regular Si-Si bond with added NH near the interface of SiO2 on relaxed Si0.25Ge0.75(001), 0.7 angstroms inside the Si0.25Ge0.75 from interface 2 | TASK (remark: one site in one model; one charge is only metastable; a lower structure may be missing; its rebonding leaves an atom further out short of a bond; the same calculation in HSE06 missed its lab check) | Et − Ev (0/-1), Si0.25Ge0.75: 2.33 eV | Et − Ev (0/-2), Si0.25Ge0.75: 1.64 eV | Et − Ev (-1/-2), Si0.25Ge0.75: 0.96 eV